Simulation summary

[r2SCAN] Ca₂Cu₃P₄ [Ibam, orthorhombic]: free-carrier plasma frequency = 3.30 eV, v_F,rms = 5.90 ×10⁵ m/s, resistivity–mean free path product (ρλ) = 28.1 ×10⁻¹⁶ Ω m², lowest Drude plasma frequency = 3.03 eV, maximum plasma frequency = 3.74 eV, product of resistivity and electron mean free path along the most favourable axis = 23.0 ×10⁻¹⁶ Ω m²